{"compound": "Co1 Mn1", "space_group": "Pmma", "system": "at 8 GPa", "method": "HSE", "lowest optical phonon at the zone centre (negative if imaginary) [cm⁻¹]": 167.8}
{"compound": "ordered Mg0.5Zn0.5O", "space_group": "P4/nmm", "system": "at 4.5 GPa", "method": "r²SCAN", "lattice constant a [Å]": 2.975, "lattice constant c [Å]": 8.413, "density [g/cm³]": 5.429, "mean distance to the nearest neighbour [Å]": 2.084, "shortest distance from Zn to its first shell of neighbours [Å]": 2.103, "longest distance from Zn to its first shell of neighbours [Å]": 2.132}
{"compound": "C3 Ta5 Ti1", "space_group": "P3m1", "method": "GGA-PBEsol", "density of states within about 0.2 eV of the Fermi level [states/eV per atom]": 0.470}
{"compound": "Ba3 Ca1 Fe1 O9 Ru1", "space_group": "P3m1", "method": "r²SCAN", "highest zone-centre vibration of the computed cell [cm⁻¹]": 764.9, "largest spin moment on one atom [μB]": 2.385}
{"compound": "Br6 Rb1 Sc1 Zn1", "space_group": "P312", "method": "PET-OMAD-S (machine-learned potential)", "remark": "without LO-TO splitting", "top optical phonon [cm⁻¹]": 261}
{"compound": "HfTeSe", "space_group": "C2/m", "method": "optB88-vdW", "calculated band gap [eV]": 0.00}
{"compound": "Ba4BiAs3O10", "space_group": "P1", "system": "on the lattice of Ba4BiSb3O10", "method": "GGA-PBEsol", "static permittivity": 19.2}
{"compound": "I4 Mg1 Ta1", "space_group": "R-3m", "method": "GGA-PBEsol", "remark": "doubtful: it includes the strain energy of another functional's geometry", "energy of formation [eV per atom]": -0.64}
{"compound": "Co1 Cu1 Ni1", "space_group": "I4mm", "method": "EAM (force field)", "elastic constant C44 [GPa]": 104.3, "Poisson's ratio (Hill average)": 0.304, "longitudinal speed of sound in a polycrystal [km/s]": 5.316, "transverse speed of sound in a polycrystal [km/s]": 2.821, "elastic Debye temperature [K]": 418.6}
{"compound": "wurtzite indium antimonide", "system": "+1.5% uniaxial strain along [0001]", "method": "PET-OMat-S (machine-learned potential)", "energy relative to the unstrained cell [meV/atom]": 1.752, "uniaxial stress, positive in tension [GPa]": 1.005}
{"compound": "YAg2Si2", "space_group": "I4/mmm", "method": "BEEF-vdW", "bulk modulus [GPa]": 95}
{"compound": "Cu3 Ti1", "space_group": "Fm-3m", "method": "MACE-MPA-0 (machine-learned potential)", "volume [Å³ per atom]": 13.2}
{"compound": "TiCoGe", "space_group": "P63/mmc", "method": "GGA-PBEsol", "volume [Å³ per atom]": 13.0}
{"compound": "InSbS3", "space_group": "Pnma", "method": "GGA-PBEsol", "volume [Å³ per atom]": 23.2}
{"compound": "Sn1 Ti3", "space_group": "Pmmn", "method": "HSE", "calculated band gap [eV]": 0.00}
{"compound": "Li2Ca2Br3Cl3", "space_group": "P1", "method": "r²SCAN", "energy of formation [eV per atom]": -2.31}
{"compound": "Al1 Ca1 Cl6 In1", "space_group": "P312", "method": "r2SCAN+rVV10", "mean electron mass [electron masses]": 0.81}
{"compound": "NaCu2PSe4", "space_group": "I-42m", "method": "PET-OMAD-S (machine-learned potential)", "energy of formation [eV per atom]": -0.32}
{"compound": "CaIrCu", "space_group": "Imma", "system": "on the lattice of CaIrPd", "method": "DFT-LDA", "calculated band gap [eV]": 0.00}
{"compound": "In3AlPAs3", "space_group": "R3m", "system": "+1.5% uniaxial strain along [1-100]", "method": "HSE", "calculated smallest direct gap [eV]": 0.965, "energy relative to the unstrained cell [meV/atom]": 1.683, "uniaxial stress, positive in tension [GPa]": 1.371}
{"compound": "K2TlAsBr6", "space_group": "R3", "system": "on the lattice of K2TlAsCl6", "method": "r²SCAN", "lowest optical phonon at the zone centre (negative if imaginary) [cm⁻¹]": 36.56, "mean electronic relative permittivity": 5.279, "long-wavelength refractive index (mean over directions)": 2.298}
{"compound": "K2LiNbO4", "space_group": "I-4", "method": "HISS+SOC", "calculated smallest direct gap [eV]": 6.925}
{"compound": "Ag2 Ga2 S3 Se1", "space_group": "C2", "method": "GGA-PBEsol", "remark": "doubtful: two programs disagree under PBEsol; without LO-TO splitting", "top optical phonon [cm⁻¹]": 346}
{"compound": "Al2PSb", "space_group": "R3m", "method": "GGA-PBEsol", "lowest optical phonon at the zone centre (negative if imaginary) [cm⁻¹]": 70.25, "mean lattice thermal conductivity at 300 K [W/(m K)]": 30.54, "lattice thermal conductivity across the c axis at 300 K [W/(m K)]": 33.58, "lattice thermal conductivity along the c axis at 300 K [W/(m K)]": 24.47, "mean lattice thermal conductivity at 300 K with a single isotope of each element [W/(m K)]": 31.12}